Simulation summary

As measured, In2HgS4 (Fd-3m) has a band gap of 2.0 eV (spinel, 300 K, direct, optical).
Task: estimate the HSE06@PBE result for In2HgS4 (Fd-3m, No. 227).
Answer: calculated bandgap energy 1.49 eV

Q: What does HSE06 give for the (110) surface of chalcopyrite AgGaSe2 (I-42d) (6.3 Å film)?
A: The valence band maximum below the vacuum level is 6.37 eV.

Task: estimate the RPBE result for Al substituting for B in a sheet of BN (1 in 16) (remark: doubtful).
Answer: conduction band minimum below the vacuum level 1.81 eV

Q: What does PBE give for the point defect N_i^0 in Al2SrSi2 (P-3m1, No. 164) (supercell size: 45 atoms)?
A: The displacement d_max of the most displaced host atom is 0.293 Å.

Task: estimate the HSE06 result for a 2D sheet of SnHfS4 (P2/m, No. 10) (1 monolayer).
Answer: conduction band minimum below the vacuum level 6.03 eV

Task: estimate the WC result for As substituting for Ge (next to 2 Si and 2 Sn) in SnSi3CGe3 (Pm) (16.7% As).
Answer: D(E) averaged from about 0.4 eV below to about 0.4 eV above EF 0.183 states/eV per atom

Q: What does PET-OMAD-S (machine-learned potential) give for Nb2Ti2CN3 (I4/mmm, No. 139)?
A: The average volume per atom is 10.1 Å³/atom.

As measured, Al0.5In0.5N (alloy, wurtzite, P63mc) has an optical gap of 2.56 eV (film, sputtered on sapphire, degenerate n-type 10^20-10^21 cm-3, Burstein-Moss shifted).
Q: What does PBEsol give for AlInN2 (I-42d, No. 122)?
A: The calculated bandgap energy is 1.38 eV.

Q: What does revPBE give for the point defect As_O (site 3 of 5) in Zn3Mg2O5 (R3m, No. 160) (1 in every 20 substituted) (remark: doubtful: it includes the strain energy of another functional's geometry)?
A: The energy of substitution is 5.21 eV.

Q: What does PW91 give for the (100) surface of WOS (Cmmm) (6.9 Å film)?
A: The work function φ is 5.07 eV.

Task: estimate the rev-vdW-DF2 result for CoFeSeTe (Pmm2, No. 25).
Answer: unit cell dimension a 3.715 Å, b-axis length 3.723 Å, c-axis length 5.656 Å, calculated density 6.822 g/cm^3, mean nearest-neighbor separation 2.334 Å and average interlayer distance d 5.656 Å

Task: estimate the LDA result for Ba2Pt3O8 (R-3m).
Answer: formation energy per atom -1.60 eV per atom

Q: What does RPBE+D3 give for Cu2NF (P-4m2, No. 115)?
A: The D(E) averaged from about 0.4 eV below to about 0.4 eV above EF is 0.360 states/eV per atom.

Q: What does CHGNet 0.3.0 (machine-learned potential) give for 3C-GeC?
A: The speed of sound (longitudinal, polycrystalline) is 6.421 km s⁻¹, the polycrystalline transverse sound velocity is 2.102 km s⁻¹ and the elastic Debye temperature θD is 309.3 K.

Task: estimate the BLYP result for Sn2Hg2CaSr3 (P-4m2, No. 115) (remark: doubtful: the gap is so narrow that the bands may be inverted).
Answer: me* 0.41 m_0

Task: estimate the PBEsol result for the (11-20) surface of MoGeC2 (P3m1) (4.8 Å film).
Answer: mean nearest-neighbor separation 1.963 Å, slab thickness between the outermost nuclei 3.272 Å and shortest interatomic distance 1.913 Å